At the an independent-particle absorption spectrum (r²SCAN+U, shifted to HSE06's gap) level, AgFe2Mo3O12 (P-1) (gap: HSE06, wavelength: 589, thickness: 30) shows a calculated energy of the absorption threshold above the fundamental gap of 0.04 eV, a RI at 589 nm of 2.21 and a Δn(589 nm) of 0.169.

According to an independent-particle absorption spectrum (r²SCAN+rVV10, shifted to HSE06's gap), AgAlTe2 (I-42d) has a calculated energy of the absorption threshold above the fundamental gap of 0.18 eV, a Δn(589 nm) of 0.026 and a RI at 589 nm of 3.07.

At the r²SCAN level, Ca2PdH4 (I4/mmm) (gap: own, wavelength: 589, thickness: 500) shows a calculated energy of the absorption threshold above the fundamental gap of 0.60 eV, a calculated Kane energy EP of the lowest direct interband transition of 3.26 eV and a Δn(589 nm) of 0.090.

At the an independent-particle absorption spectrum (r²SCAN, shifted to HSE06's gap) level, La2ReO5 (I4/m) (gap: HSE06, wavelength: 589, thickness: 500) shows a calculated energy of the absorption threshold above the fundamental gap of 0.06 eV, a RI at 589 nm of 2.40 and a Δn(589 nm) of 0.190.

According to an independent-particle absorption spectrum (r²SCAN, shifted to HSE06's gap), tetragonal CaTiO3 (I4/mcm) (gap: HSE06, wavelength: 589, thickness: 500) has a calculated energy of the absorption threshold above the fundamental gap of 0.15 eV, a RI at 589 nm of 2.32 and a Δn(589 nm) of 0.002. As measured, CaTiO3 (perovskite, Pnma) has a refractive index of 2.34 (natural mineral). As measured, CaTiO3 (perovskite, orthorhombic, Pnma) has a size of the birefringence of 0.002 (single crystal, at 589 nm).

At the an independent-particle absorption spectrum (r²SCAN, shifted to HSE06's gap) level, CuNpSe2 (P21/c) shows a calculated energy of the absorption threshold above the fundamental gap of 0.30 eV, a Δn(589 nm) of 0.432 and a RI at 589 nm of 3.71.

At the an independent-particle absorption spectrum (r²SCAN, shifted to HSE06's gap) level, LaMnN3 (C2/m) shows a calculated energy of the absorption threshold above the fundamental gap of 0.42 eV, a Δn(589 nm) of 1.528 and a RI at 589 nm of 3.54.

At the an independent-particle absorption spectrum (r²SCAN+rVV10, shifted to HSE06's gap) level, SrSn3Te4 (P4/mmm) shows a calculated energy of the absorption threshold above the fundamental gap of 0.16 eV, a Δn(589 nm) of 1.237 and a RI at 589 nm of 3.27.

At the an independent-particle absorption spectrum (r²SCAN, shifted to HSE06's gap) level, Ba2ZnWO6 (Fm-3m) shows a calculated energy of the absorption threshold above the fundamental gap of 0.26 eV, a Δn(589 nm) of 0.000 and a RI at 589 nm of 2.18.